DFT results

Calculations on the initial uptake of tetrakis(tert-butoxo)hafnium with no inhibitor on natively oxidised tungsten (modelled by amorphous WO3 with 4.1 OH per square nanometre) against amorphous HfO2 with 6.7 OH per square nanometre (precursor at 10 Pa) with transition-state theory on optB88-vdW//r²SCAN+rVV10 (no better than guessing on published processes) (remark: r2SCAN+rVV10 missed its lab check on sticking probabilities; first steps on ideal surfaces, not a film's selectivity; one patch of a glass that a learned potential made; this approach missed its lab check on selectivity; uptake on oxidised W may be too high) yield a log10(rate on oxidised W / rate on HfO2) at 150 °C of 0.0, a log10(rate on oxidised W / rate on HfO2) at 250 °C of 0.0 and a log10(rate on oxidised W / rate on HfO2) at 350 °C of 0.0.